formula  space group  functional  bulk modulus [GPa]
LaPtCu2  R3m  PBEsol  97